Relaxed structures from a DFT study of these cases:
- H in place of one Mo atom 1.2 Å below the Si-terminated hexagonal MoSi2(10-11) surface; H sits at the side of the vacancy
- H in place of one Mo atom 1.7 Å below the Si-terminated hexagonal MoSi2(10-11) surface; H sits at the side of the vacancy
- H in place of one Mo atom 2.4 Å below the Si-terminated hexagonal MoSi2(10-11) surface; H sits at the side of the vacancy
- H in place of one Mo atom 4.6 Å below the Si-terminated hexagonal MoSi2(10-11) surface; H sits at the side of the vacancy

They can include metastable forms, forms that only their symmetry keeps from distorting, and reference structures, such as a clean host or a free molecule. Many lattices were held, and may come from another functional. Learned potentials proposed many of the starting structures, and made any amorphous part.

A slab (1 H, 17 Mo and 40 Si atoms), relaxed in rev-vdW-DF2 with the first 18 atoms held:
58
Lattice="8.0505 0 0 -2.6412 8.8361 0 0 0 23.8" pbc="T T F"
Si 4.406 2.539 5.5
Si 6.859 3.272 5.518
Si 3.085 6.957 5.5
Si 5.538 7.69 5.518
Si 1.932 0.578 6.096
Si 0.611 4.996 6.096
Mo 4.406 0.114 6.648
Si 6.879 0.835 6.639
Mo 3.085 4.532 6.648
Si 5.559 5.253 6.639
Mo 0.622 2.592 7.217
Mo -0.699 7.01 7.217
Si 3.085 2.107 7.795
Mo 5.548 2.862 7.786
Si 1.764 6.525 7.795
Mo 4.228 7.28 7.786
Si 0.632 0.189 8.338
Si -0.689 4.607 8.338
Si 5.503 0.474 8.893
Si 1.745 4.175 8.864
Si 4.179 4.896 8.893
Si 0.43 8.589 8.867
Si 7.315 2.181 9.503
Si 5.983 6.605 9.504
Si 2.89 6.859 10.042
Mo 1.73 1.719 10.084
Si 4.202 2.439 10.051
Mo 0.4 6.136 10.063
Mo 5.979 4.215 10.618
Mo 4.673 8.63 10.614
Mo 4.189 0.038 11.167
Si 0.387 3.709 11.209
Mo 2.849 4.455 11.165
Si -0.913 8.126 11.216
Si 5.989 1.776 11.722
Si 4.643 6.22 11.772
Si -0.967 5.783 12.319
Si 0.392 1.303 12.429
Si 2.809 2.114 12.424
Si 1.485 6.507 12.367
Si 4.629 3.818 12.908
Si 3.267 8.215 12.977
Mo -0.98 3.308 13.423
Mo -2.281 7.771 13.409
Si 1.501 4.002 13.505
Si 0.118 8.521 13.537
Mo 4.613 1.388 14.025
Mo 3.289 5.804 14.023
Mo 0.114 6.012 14.542
Si 7.086 0.998 14.556
Si 5.663 5.165 14.79
Si 3.369 3.387 15.094
Si 1.878 7.8 15.148
Si 4.373 7.685 15.728
Si 5.833 2.931 15.81
Si 0.027 3.761 15.808
Si -1.452 7.135 15.968
H 1.094 2.851 16.395

A slab (1 H, 17 Mo and 40 Si atoms), relaxed in rev-vdW-DF2 with the first 18 atoms held:
58
Lattice="8.0505 0 0 -2.6412 8.8361 0 0 0 23.8" pbc="T T F"
Si 4.406 2.539 5.5
Si 6.859 3.272 5.518
Si 3.085 6.957 5.5
Si 5.538 7.69 5.518
Si 1.932 0.578 6.096
Si 0.611 4.996 6.096
Mo 4.406 0.114 6.648
Si 6.879 0.835 6.639
Mo 3.085 4.532 6.648
Si 5.559 5.253 6.639
Mo 0.622 2.592 7.217
Mo -0.699 7.01 7.217
Si 3.085 2.107 7.795
Mo 5.548 2.862 7.786
Si 1.764 6.525 7.795
Mo 4.228 7.28 7.786
Si 0.632 0.189 8.338
Si -0.689 4.607 8.338
Si 5.503 0.471 8.895
Si 1.747 4.176 8.864
Si 4.185 4.899 8.891
Si 0.432 8.587 8.871
Si 7.314 2.177 9.491
Si 5.986 6.607 9.507
Si 2.899 6.859 10.045
Mo 1.73 1.717 10.073
Si 4.201 2.443 10.05
Mo 0.406 6.137 10.063
Mo 5.978 4.215 10.622
Mo 4.678 8.633 10.615
Mo 4.198 0.05 11.18
Si 0.376 3.697 11.186
Mo 2.852 4.454 11.174
Si -0.909 8.128 11.216
Si 6.009 1.788 11.69
Si 4.655 6.216 11.796
Si -0.968 5.783 12.321
Si 0.408 1.309 12.439
Si 2.831 2.101 12.395
Si 1.507 6.517 12.362
Si 4.623 3.823 12.957
Si 3.276 8.232 12.98
Mo 7.052 3.293 13.42
Si 1.522 4.05 13.412
Mo -2.278 7.787 13.406
Si 0.116 8.496 13.55
Mo 4.538 1.373 14.084
Mo 3.348 5.815 14.062
Mo 0.167 6.012 14.512
Si 7.08 1.015 14.558
Si 5.74 5.037 14.884
Si 3.1 3.321 15.134
Si 1.923 7.741 15.153
H 3.288 1.399 15.345
Si 0.559 3.69 15.664
Si 4.409 7.774 15.759
Si 6.006 2.842 15.903
Si -1.447 7.092 15.89

A slab (1 H, 17 Mo and 40 Si atoms), relaxed in rev-vdW-DF2 with the first 18 atoms held:
58
Lattice="8.0505 0 0 -2.6412 8.8361 0 0 0 23.8" pbc="T T F"
Si 4.406 2.539 5.5
Si 6.859 3.272 5.518
Si 3.085 6.957 5.5
Si 5.538 7.69 5.518
Si 1.932 0.578 6.096
Si 0.611 4.996 6.096
Mo 4.406 0.114 6.648
Si 6.879 0.835 6.639
Mo 3.085 4.532 6.648
Si 5.559 5.253 6.639
Mo 0.622 2.592 7.217
Mo -0.699 7.01 7.217
Si 3.085 2.107 7.795
Mo 5.548 2.862 7.786
Si 1.764 6.525 7.795
Mo 4.228 7.28 7.786
Si 0.632 0.189 8.338
Si -0.689 4.607 8.338
Si 5.502 0.473 8.893
Si 1.749 4.175 8.868
Si 4.183 4.9 8.891
Si 0.431 8.587 8.865
Si 7.313 2.175 9.5
Si 5.986 6.603 9.503
Si 2.891 6.86 10.047
Mo 1.738 1.72 10.087
Si 4.206 2.439 10.053
Mo 0.403 6.135 10.06
Mo 5.976 4.212 10.607
Mo 4.675 8.631 10.607
Mo 4.19 0.039 11.163
Si 0.38 3.702 11.196
Mo 2.861 4.463 11.183
Si -0.914 8.126 11.209
Si 5.979 1.772 11.723
Si 4.649 6.206 11.773
Si -0.976 5.775 12.312
Si 0.383 1.31 12.427
Si 2.837 2.121 12.416
Si 1.487 6.513 12.373
Si 4.618 3.829 13.013
Si 3.256 8.206 12.981
Mo 7.052 3.291 13.388
Si 1.469 4.053 13.44
Mo -2.287 7.779 13.379
Si 0.114 8.518 13.526
Mo 4.587 1.362 14.041
Mo 3.33 5.803 14.083
Mo 0.112 6.039 14.512
Si 7.061 0.947 14.559
Si 5.772 5.211 14.858
Si 3.013 3.249 15.119
Si 1.86 7.806 15.173
Si 0.413 3.724 15.715
Si 4.48 7.55 15.722
Si 6.023 2.9 15.792
Si -1.247 7.606 15.845
H 1.769 0.048 16.562

A slab (1 H, 17 Mo and 40 Si atoms), relaxed in rev-vdW-DF2 with the first 18 atoms held:
58
Lattice="8.0505 0 0 -2.6412 8.8361 0 0 0 23.8" pbc="T T F"
Si 4.406 2.539 5.5
Si 6.859 3.272 5.518
Si 3.085 6.957 5.5
Si 5.538 7.69 5.518
Si 1.932 0.578 6.096
Si 0.611 4.996 6.096
Mo 4.406 0.114 6.648
Si 6.879 0.835 6.639
Mo 3.085 4.532 6.648
Si 5.559 5.253 6.639
Mo 0.622 2.592 7.217
Mo -0.699 7.01 7.217
Si 3.085 2.107 7.795
Mo 5.548 2.862 7.786
Si 1.764 6.525 7.795
Mo 4.228 7.28 7.786
Si 0.632 0.189 8.338
Si -0.689 4.607 8.338
Si 5.494 0.478 8.893
Si 1.751 4.171 8.88
Si 4.18 4.904 8.894
Si 0.427 8.591 8.868
Si 7.305 2.182 9.501
Si 5.982 6.603 9.516
Si 4.212 2.436 10.048
Si 2.886 6.859 10.049
Mo 1.733 1.725 10.073
Mo 0.409 6.13 10.063
Mo 5.967 4.206 10.599
Mo 4.661 8.636 10.602
Mo 4.176 0.03 11.164
Si 0.375 3.713 11.21
Mo 2.84 4.488 11.223
Si -0.908 8.124 11.226
Si 5.942 1.774 11.755
Si 4.651 6.189 11.756
Si 0.341 1.372 12.322
Si -0.974 5.779 12.324
Si 2.805 2.075 12.376
Si 1.541 6.45 12.415
Si 3.305 8.162 12.998
Si 4.486 3.86 13.124
Mo 7.016 3.358 13.39
Mo -2.29 7.76 13.36
Si 1.497 4.097 13.544
Si 0.148 8.47 13.584
Mo 4.653 1.313 13.988
Mo 0.129 6.046 14.544
Mo 1.397 1.706 14.567
Si 7.088 0.936 14.689
Si 5.74 5.425 14.77
H 1.658 5.229 15.022
Si 2.059 7.666 15.081
Si 3.36 3.113 15.269
Si 4.49 7.202 15.692
Si 5.742 2.959 15.762
Si 0.011 3.613 15.785
Si -1.312 8.151 15.768

A slab (1 H, 17 Mo and 40 Si atoms), relaxed in rev-vdW-DF2 with the first 18 atoms held:
58
Lattice="8.0505 0 0 -2.6412 8.8361 0 0 0 23.8" pbc="T T F"
Si 4.406 2.539 5.5
Si 6.859 3.272 5.518
Si 3.085 6.957 5.5
Si 5.538 7.69 5.518
Si 1.932 0.578 6.096
Si 0.611 4.996 6.096
Mo 4.406 0.114 6.648
Si 6.879 0.835 6.639
Mo 3.085 4.532 6.648
Si 5.559 5.253 6.639
Mo 0.622 2.592 7.217
Mo -0.699 7.01 7.217
Si 3.085 2.107 7.795
Mo 5.548 2.862 7.786
Si 1.764 6.525 7.795
Mo 4.228 7.28 7.786
Si 0.632 0.189 8.338
Si -0.689 4.607 8.338
Si 5.496 0.477 8.891
Si 1.747 4.17 8.88
Si 4.176 4.902 8.894
Si 0.425 8.591 8.866
Si 7.305 2.186 9.507
Si 5.979 6.602 9.516
Si 4.202 2.436 10.049
Mo 1.729 1.721 10.072
Mo 0.408 6.133 10.063
Si 2.88 6.858 10.052
Mo 5.967 4.203 10.599
Mo 4.662 8.629 10.617
Mo 4.172 0.03 11.158
Si 0.389 3.711 11.239
Mo 2.842 4.488 11.207
Si -0.906 8.124 11.226
Si 5.932 1.772 11.742
Si 4.649 6.18 11.754
Si 0.329 1.374 12.327
Si -0.944 5.781 12.292
Si 2.775 2.086 12.387
Si 1.566 6.427 12.455
Si 3.293 8.171 12.986
Si 4.452 3.846 13.135
Mo 6.987 3.344 13.378
Mo -2.301 7.725 13.383
Si 1.501 4.136 13.607
Si 0.144 8.465 13.574
Mo 4.64 1.314 13.968
Mo 0.08 6.059 14.534
Mo 1.391 1.693 14.564
Si 5.726 5.449 14.611
Si 7.065 0.998 14.679
Si 2.078 7.573 15.05
Si 3.379 3.113 15.288
Si 0.074 3.68 15.743
Si 4.526 7.41 15.735
Si 5.772 2.91 15.79
Si -1.21 8.14 15.776
H 4.876 5.784 16.041

A slab (1 H, 17 Mo and 40 Si atoms), relaxed in rev-vdW-DF2 with the first 18 atoms held:
58
Lattice="8.0505 0 0 -2.6412 8.8361 0 0 0 23.8" pbc="T T F"
Si 4.406 2.539 5.5
Si 6.859 3.272 5.518
Si 3.085 6.957 5.5
Si 5.538 7.69 5.518
Si 1.932 0.578 6.096
Si 0.611 4.996 6.096
Mo 4.406 0.114 6.648
Si 6.879 0.835 6.639
Mo 3.085 4.532 6.648
Si 5.559 5.253 6.639
Mo 0.622 2.592 7.217
Mo -0.699 7.01 7.217
Si 3.085 2.107 7.795
Mo 5.548 2.862 7.786
Si 1.764 6.525 7.795
Mo 4.228 7.28 7.786
Si 0.632 0.189 8.338
Si -0.689 4.607 8.338
Si 5.494 0.482 8.896
Si 1.749 4.169 8.883
Si 4.178 4.905 8.894
Si 0.426 8.59 8.872
Si 7.303 2.183 9.507
Si 5.98 6.603 9.518
Mo 1.729 1.722 10.063
Si 4.206 2.442 10.058
Mo 0.414 6.135 10.062
Si 2.887 6.851 10.059
Mo 5.974 4.205 10.58
Mo 4.652 8.631 10.606
Mo 4.172 0.045 11.182
Si 0.388 3.713 11.232
Mo 2.847 4.481 11.216
Si -0.908 8.118 11.226
Si 5.923 1.789 11.768
Si 4.651 6.157 11.769
Si 0.321 1.378 12.299
Si -0.971 5.761 12.304
Si 2.779 2.069 12.377
Si 1.54 6.423 12.45
Si 3.257 8.136 12.99
Si 4.428 3.858 13.224
Mo -2.303 7.738 13.345
Mo 7.006 3.352 13.376
Si 1.536 4.146 13.599
Si 0.148 8.47 13.591
Mo 4.639 1.339 14.059
Mo 1.355 1.663 14.527
Mo 0.073 6.063 14.53
Si 7.094 0.785 14.592
Si 5.72 5.447 14.675
Si 2.063 7.575 15.094
Si 3.219 3.114 15.303
Si 0.163 3.716 15.721
Si 4.514 7.15 15.74
Si 6.044 2.68 15.766
Si -1.287 8.121 15.765
H 3.425 4.005 16.494

A slab (1 H, 17 Mo and 40 Si atoms), relaxed in rev-vdW-DF2 with the first 18 atoms held:
58
Lattice="8.0505 0 0 -2.6412 8.8361 0 0 0 23.8" pbc="T T F"
Si 4.406 2.539 5.5
Si 6.859 3.272 5.518
Si 3.085 6.957 5.5
Si 5.538 7.69 5.518
Si 1.932 0.578 6.096
Si 0.611 4.996 6.096
Mo 4.406 0.114 6.648
Si 6.879 0.835 6.639
Mo 3.085 4.532 6.648
Si 5.559 5.253 6.639
Mo 0.622 2.592 7.217
Mo -0.699 7.01 7.217
Si 3.085 2.107 7.795
Mo 5.548 2.862 7.786
Si 1.764 6.525 7.795
Mo 4.228 7.28 7.786
Si 0.632 0.189 8.338
Si -0.689 4.607 8.338
Si 5.498 0.479 8.899
Si 1.739 4.171 8.878
Si 4.181 4.887 8.893
Si 0.428 8.591 8.873
Si 7.299 2.181 9.494
Si 5.985 6.613 9.513
Si 2.891 6.858 10.04
Mo 1.721 1.712 10.071
Si 4.218 2.43 10.053
Mo 0.406 6.141 10.066
Mo 4.653 8.627 10.619
Mo 5.965 4.214 10.661
Mo 4.195 0.047 11.183
Si 0.366 3.674 11.237
Mo 2.852 4.454 11.166
Si -0.915 8.12 11.228
Si 4.651 6.184 11.74
Si 5.98 1.846 11.857
Si 0.373 1.367 12.307
Si 2.839 2.111 12.369
Si -0.962 5.735 12.366
Si 1.506 6.517 12.371
Si 4.724 3.804 12.955
Si 3.303 8.255 12.967
Mo -2.302 7.734 13.39
Si 1.474 4.095 13.487
Si 0.177 8.473 13.513
Mo 4.651 1.385 14.021
Mo 3.343 5.768 13.988
H -0.147 2.359 14.201
Mo 1.408 1.651 14.532
Mo 0.175 6.067 14.534
Si 7.076 0.707 14.863
Si 5.793 5.511 14.931
Si 3.234 3.369 15.123
Si 1.993 7.725 15.141
Si 5.827 3.115 15.455
Si 0.16 3.685 15.605
Si 4.491 7.363 15.844
Si -1.156 8.015 15.755

A slab (1 H, 17 Mo and 40 Si atoms), relaxed in rev-vdW-DF2 with the first 18 atoms held:
58
Lattice="8.0505 0 0 -2.6412 8.8361 0 0 0 23.8" pbc="T T F"
Si 4.406 2.539 5.5
Si 6.859 3.272 5.518
Si 3.085 6.957 5.5
Si 5.538 7.69 5.518
Si 1.932 0.578 6.096
Si 0.611 4.996 6.096
Mo 4.406 0.114 6.648
Si 6.879 0.835 6.639
Mo 3.085 4.532 6.648
Si 5.559 5.253 6.639
Mo 0.622 2.592 7.217
Mo -0.699 7.01 7.217
Si 3.085 2.107 7.795
Mo 5.548 2.862 7.786
Si 1.764 6.525 7.795
Mo 4.228 7.28 7.786
Si 0.632 0.189 8.338
Si -0.689 4.607 8.338
Si 5.5 0.476 8.899
Si 1.741 4.173 8.874
Si 4.185 4.885 8.892
Si 0.429 8.591 8.871
Si 7.301 2.175 9.493
Si 5.982 6.616 9.513
Si 2.895 6.859 10.041
Mo 1.72 1.711 10.075
Si 4.218 2.425 10.052
Mo 0.404 6.141 10.062
Mo 4.656 8.627 10.632
Mo 5.969 4.21 10.667
Mo 4.207 0.039 11.187
Si 0.376 3.675 11.206
Mo 2.846 4.45 11.168
Si -0.915 8.155 11.213
Si 4.638 6.169 11.758
Si 5.977 1.844 11.86
Si -0.975 5.819 12.284
Si 0.356 1.382 12.362
Si 2.851 2.084 12.362
Si 1.522 6.499 12.37
Si 4.713 3.8 12.958
Si 3.312 8.249 12.987
Mo -2.288 7.722 13.386
Si 1.543 4.031 13.503
Si 0.19 8.46 13.5
H -0.675 4.671 13.668
Mo 4.658 1.373 14.025
Mo 3.347 5.767 14.004
Mo 1.494 1.629 14.531
Mo 0.128 6.002 14.492
Si 7.144 0.873 14.754
Si 5.735 5.604 15.111
Si 3.265 3.368 15.163
Si 2.004 7.717 15.153
Si 5.829 3.136 15.425
Si 0.167 3.567 15.538
Si -1.111 8.01 15.742
Si 4.472 7.509 15.825

A slab (1 H, 17 Mo and 40 Si atoms), relaxed in rev-vdW-DF2 with the first 18 atoms held:
58
Lattice="8.0505 0 0 -2.6412 8.8361 0 0 0 23.8" pbc="T T F"
Si 4.406 2.539 5.5
Si 6.859 3.272 5.518
Si 3.085 6.957 5.5
Si 5.538 7.69 5.518
Si 1.932 0.578 6.096
Si 0.611 4.996 6.096
Mo 4.406 0.114 6.648
Si 6.879 0.835 6.639
Mo 3.085 4.532 6.648
Si 5.559 5.253 6.639
Mo 0.622 2.592 7.217
Mo -0.699 7.01 7.217
Si 3.085 2.107 7.795
Mo 5.548 2.862 7.786
Si 1.764 6.525 7.795
Mo 4.228 7.28 7.786
Si 0.632 0.189 8.338
Si -0.689 4.607 8.338
Si 5.478 0.474 8.902
Si 1.757 4.131 8.933
Si 4.18 4.928 8.925
Si 0.427 8.608 8.855
Si 7.292 2.16 9.484
Si 6.007 6.604 9.497
Si 2.901 6.833 10.016
Mo 1.731 1.76 10.063
Si 4.184 2.48 10.053
Mo 0.422 6.107 10.12
Mo 5.975 4.2 10.621
Mo 4.657 8.628 10.607
Mo 4.158 0.04 11.179
Si 0.39 3.683 11.17
Si -0.94 8.121 11.23
H 1.459 5.227 11.281
Si 5.948 1.794 11.718
Si 4.517 6.11 11.758
Si 0.326 1.335 12.336
Si -1.031 5.793 12.34
Si 2.746 2.155 12.363
Si 1.464 6.634 12.471
Si 4.594 3.872 12.888
Si 3.294 8.274 13.001
Mo -0.984 3.349 13.347
Mo 5.703 7.742 13.369
Si 0.127 8.528 13.541
Si 1.461 4.082 13.618
Mo 4.602 1.417 13.986
Mo 3.315 5.822 14.031
Mo 1.416 1.666 14.541
Mo 0.108 6.105 14.556
Si 7.062 0.937 14.795
Si 5.762 5.367 14.768
Si 3.303 3.342 15.129
Si 1.925 7.833 15.158
Si 5.815 3.065 15.702
Si 0.129 3.651 15.748
Si 4.479 7.492 15.744
Si -1.212 8.045 15.743

A slab (1 H, 17 Mo and 40 Si atoms), relaxed in rev-vdW-DF2 with the first 18 atoms held:
58
Lattice="8.0505 0 0 -2.6412 8.8361 0 0 0 23.8" pbc="T T F"
Si 4.406 2.539 5.5
Si 6.859 3.272 5.518
Si 3.085 6.957 5.5
Si 5.538 7.69 5.518
Si 1.932 0.578 6.096
Si 0.611 4.996 6.096
Mo 4.406 0.114 6.648
Si 6.879 0.835 6.639
Mo 3.085 4.532 6.648
Si 5.559 5.253 6.639
Mo 0.622 2.592 7.217
Mo -0.699 7.01 7.217
Si 3.085 2.107 7.795
Mo 5.548 2.862 7.786
Si 1.764 6.525 7.795
Mo 4.228 7.28 7.786
Si 0.632 0.189 8.338
Si -0.689 4.607 8.338
Si 5.481 0.473 8.904
Si 4.171 4.925 8.923
Si 0.43 8.604 8.856
Si 1.764 4.137 8.979
Si 7.29 2.171 9.5
Si 5.997 6.602 9.497
Mo 1.721 1.733 10.031
Si 4.174 2.467 10.047
Si 2.871 6.802 10.049
Mo 0.391 6.124 10.095
Mo 5.946 4.202 10.626
Mo 4.642 8.625 10.613
Si 0.401 3.782 11.135
Mo 4.169 0.041 11.176
Si -0.936 8.118 11.216
Si 5.953 1.806 11.722
Si 4.529 6.112 11.79
H 2.337 3.717 12.21
Si 0.35 1.369 12.302
Si -0.992 5.793 12.327
Si 2.773 2.068 12.351
Si 1.5 6.522 12.389
Si 4.67 3.901 12.948
Si 3.28 8.261 12.996
Mo -0.94 3.344 13.349
Mo 5.717 7.755 13.366
Si 0.162 8.487 13.512
Si 1.472 4.094 13.654
Mo 4.616 1.43 13.992
Mo 3.352 5.843 14.091
Mo 1.445 1.666 14.529
Mo 0.131 6.109 14.556
Si 7.08 0.942 14.744
Si 5.8 5.382 14.792
Si 3.27 3.368 15.138
Si 1.93 7.843 15.151
Si 5.827 3.075 15.685
Si 4.515 7.543 15.748
Si -1.175 8.059 15.734
Si 0.126 3.626 15.779
